First-principles data

r²SCAN+rVV10 predicts that phenakite-type LiZnAsO4 has a ρ_calc of 3.99 g/cm3, a formation energy ΔEcp relative to the most competing phases of -18 meV/atom and a cohesive energy of the solid of 4.33 eV per atom.